DFT results

- monoclinic HfO2 (P21/c), Si on Hf's site next to interstitial N, in its lowest form at each charge: HSE06 (remark: not checked against measurements) transition level above the valence band top at a hydrostatic volume change of -1.5% (+1/-1) 2.699 eV, transition level above the valence band top at a hydrostatic volume change of +1.5% (+1/-1) 2.631 eV, transition level above the valence band top at -2% biaxial strain in the (001) plane (+1/-1) 2.871 eV, transition level above the valence band top at -1% strain under uniaxial stress along [100] (+1/-1) 2.667 eV, transition level above the valence band top at +1% strain under uniaxial stress along [100] (+1/-1) 2.647 eV
- the aqueous cleavage of the Si-O bond of Si(OH)3-OSi(OSiH3)3 (a cluster model of SiO2) by F⁻, 3 further explicit waters, etchant at 1 mol/L, associative path: r2SCAN-D4/SMD//B3LYP-D4 (remark: this method missed its lab check; the change with temperature is unreliable) log10 of the Eyring rate per bond in s⁻¹ (80 °C, 1 mol/L of etchant) 5.6
- wurtzite AlN (P63mc), O on N's site next to a vacancy of Al, charge 0, spin 1, about Cs symmetry, nucleus: Al with 4 N at 1.87 to 1.89 Å, 1.87 Å from the atom with the most spin, mean of 2 alike, the higher in isotropic coupling's size of 2 such: r2SCAN on HSE06 geometries quadrupole coupling eQVzz/h of ²⁷Al 2.47 MHz, net spin on the atom (in its Voronoi cell) -0.002 electrons
- wurtzite gallium nitride (P6₃mc), silicon substituting for gallium neighboring a gallium vacancy, charge -1, spin 1/2, about C1 symmetry, nucleus: Ga with 4 N at 1.92 to 1.96 Å, 1.92 Å from the atom with the most spin, the lower in isotropic coupling's size of 2 such: r2SCAN on HSE06 geometries (remark: the isotropic part lacks core polarization; in a test radical the isotropic part was over 25% off the all-electron value) isotropic ⁶⁹Ga hyperfine coupling a -102 MHz, axial ⁶⁹Ga hyperfine coupling b (A∥ = a + 2b) 1.10 MHz